DFT results

[BEEF-vdW on rev-vdW-DF2 geometries] (0001) plane of low quartz (α-SiO₂) with a silanol number of 9.7 OH/nm² (all geminal), ordered monolayer of the silanetriol C11H27NO3Si (O-H* + R-Si(OH)3 → O-Si(OH)2R* + H2O, R = 11-aminoundecyl) (remark: this kind of calculation missed its lab check; the silanes aren't cross-linked; at one density or more, includes a rearrangement of the surface): most favorable packing density by energy per molecule (3.25 or 4.87) = 3.25 molecules/nm²
[optB88-vdW on rev-vdW-DF2 geometries] (111) face of bare rhodium, ordered monolayer of the thiol C10H5F17S (R-SH → RS* + ½ H2, R = 1H,1H,2H,2H-perfluorodecyl) (remark: this kind of calculation missed its lab check): optimal packing density among 2.3, 2.68 and 3.22 (lowest energy per molecule) = 3.22 molecules/nm²
[optB88-vdW on rev-vdW-DF2 geometries] pristine TiC(100), ordered monolayer of the carboxylic acid C7H6O2 (R-COOH → RCOO* + ½ H2, R = phenyl) (remark: this kind of calculation missed its lab check): optimal packing density among 3.06, 3.57 and 4.29 (lowest energy per molecule) = 4.29 molecules/nm²
[rev-vdW-DF2] (111) face of bare platinum, ordered monolayer of the carboxylic acid C19H38O2 (R-COOH → RCOO* + ½ H2, R = octadecyl) (remark: this kind of calculation missed its lab check): optimal packing density among 3.75, 4.28 and 5 (lowest energy per molecule) = 4.28 molecules/nm²
[BEEF-vdW on rev-vdW-DF2 geometries] (0001) face of bare cobalt, ordered monolayer of the thiol C6H5F9S (R-SH → RS* + ½ H2, R = 1H,1H,2H,2H-perfluorohexyl) (remark: this kind of calculation missed its lab check): optimal packing density among 2.72, 3.17 and 3.81 (lowest energy per molecule) = 3.81 molecules/nm²
[rev-vdW-DF2] bare Ru(0001), ordered monolayer of the phosphonic acid C6H2F5O3P (R-PO(OH)2 → RPO3H* + ½ H2, R = pentafluorophenyl) (remark: this kind of calculation missed its lab check): optimal packing density among 2.65, 3.17 and 3.97 (lowest energy per molecule) = 3.97 molecules/nm²
[BEEF-vdW on rev-vdW-DF2 geometries] bare Ta(110), ordered monolayer of the thiol C6HF5S (R-SH → RS* + ½ H2, R = pentafluorophenyl) (remark: this kind of calculation missed its lab check; at one density or more, a packing with broken molecules is lower, so the layer may not last; at one density or more, a ring has leant over, and binds through its carbons): optimal packing density among 3.26, 3.72 and 4.35 (lowest energy per molecule) = 3.72 molecules/nm²
[optB88-vdW on rev-vdW-DF2 geometries] Si(111), with one OH on each top Si atom, ordered monolayer of the aminosilane C22H49NSi (O-H* + R-SiMe2(NMe2) → O-SiMe2R* + HNMe2, R = octadecyl) (remark: this kind of calculation missed its lab check): optimal packing density among 2.23, 2.61 and 3.13 (lowest energy per molecule) = 2.61 molecules/nm²
[r2SCAN+rVV10 on rev-vdW-DF2 geometries] adsorbate-free rutile-type GeO₂(110), ordered monolayer of the sulfonic acid C8H18O3S (R-SO3H → RSO3* + H*, R = octyl, H* on a surface anion) (remark: this kind of calculation missed its lab check; sensitive to the slab's thickness; at one density or more, not every molecule is bonded to the surface): optimal packing density among 2.8, 3.74 and 4.2 (lowest energy per molecule) = 2.80 molecules/nm²
[rev-vdW-DF2] pristine GaN(101̄0), ordered monolayer of the carboxylic acid C12H24O3 (R-COOH → RCOO* + H*, R = 11-hydroxyundecyl, H* on a surface anion) (remark: this kind of calculation missed its lab check): optimal packing density among 2.43, 3.04 and 4.06 (lowest energy per molecule) = 3.04 molecules/nm²
[r2SCAN+rVV10 on rev-vdW-DF2 geometries] bare Cu(110), ordered monolayer of the carboxylic acid C7H6O2 (R-COOH → RCOO* + ½ H2, R = phenyl) (remark: this kind of calculation missed its lab check): optimal packing density among 3.19, 3.72 and 4.46 (lowest energy per molecule) = 4.46 molecules/nm²
[r2SCAN+rVV10 on rev-vdW-DF2 geometries] hydroxylated α-Al₂O₃(0001) slab with 15.3 bridging OH per nm² of surface, ordered monolayer of the aminosilane C15H36N2Si (O-H* + R-SiMe2(NMe2) → O-SiMe2R* + HNMe2, R = 11-aminoundecyl) (remark: this kind of calculation missed its lab check): optimal packing density among 2.04, 2.56 and 3.41 (lowest energy per molecule) = 2.04 molecules/nm²
[BEEF-vdW on rev-vdW-DF2 geometries] bare Al(111), ordered monolayer of the carboxylic acid C13H10O2 (R-COOH → RCOO* + ½ H2, R = biphenyl-4-yl) (remark: this kind of calculation missed its lab check): optimal packing density among 3.63, 4.15 and 4.84 (lowest energy per molecule) = 4.15 molecules/nm²
[BEEF-vdW on rev-vdW-DF2 geometries] uncoated wurtzite-phase ZnO (101̄0), ordered monolayer of the phosphonic acid C11H25O4P (R-PO(OH)2 → RPO3H* + H*, R = 11-hydroxyundecyl, H* on a surface anion) (remark: this kind of calculation missed its lab check; at one density or more, a proton has passed between the heads, so the equation gives their average form; at one density or more, protons moved, so the layer isn't quite the equation's product): optimal packing density among 2.39, 2.98 and 3.98 (lowest energy per molecule) = 2.98 molecules/nm²
[BEEF-vdW on rev-vdW-DF2 geometries] (0001) face of bare titanium, ordered monolayer of the phosphonic acid C12H27O3P (R-PO(OH)2 → RPO3H* + ½ H2, R = dodecyl) (remark: this kind of calculation missed its lab check; r2SCAN+rVV10's magnetism here may be an artefact; at one density or more, without spin, though the layer may be magnetic; at one density or more, a packing that reacted further is lower, so the layer may not last): optimal packing density among 3.37, 3.85 and 4.49 (lowest energy per molecule) = 3.37 molecules/nm²
[BEEF-vdW on rev-vdW-DF2 geometries] (111) face of bare nickel, ordered monolayer of the alkyne C10H18 (R-C≡CH → RCC* + ½ H2, R = octyl) (remark: this kind of calculation missed its lab check): optimal packing density among 3.85, 4.81 and 5.5 (lowest energy per molecule) = 4.81 molecules/nm²